Q: What does DD-PBE0 on HSE06 geometries give for the Al–F complex (Al_Si–F_C) in 4H-CSi (4H polytype, charge +1, spin 1/2, on the hexagonal site of Si and the quasi-cubic site of C, about Cs symmetry, nucleus: Si with 4 C at 1.84 to 1.90 Å, 3.15 Å from the atom with the most spin) (remark: this charge is never the stable one; the isotropic part lacks core polarization)?
A: The Si-29 contact hyperfine constant is -93.2 MHz and the ²⁹Si dipolar hyperfine coupling T (A∥ = a_iso + 2T) is -1.60 MHz.

Q: What does DD-PBE0 on HSE06 geometries give for the Pt–Se complex (Pt_Si–Se_Si) in Si (charge 0, spin 1, about C3v symmetry, nucleus: Si with 1 Pt at 2.32 Å and 3 Si at 2.34 to 2.36 Å, 2.32 Å from the atom with the most spin, mean of 3 alike) (remark: the ground state is unsure; sensitive to the k-mesh; rough, as it's sensitive to the k-mesh; the isotropic part lacks core polarization)?
A: The Si-29 contact hyperfine constant is -49.3 MHz and the ²⁹Si dipolar hyperfine coupling T (A∥ = a_iso + 2T) is -9.32 MHz.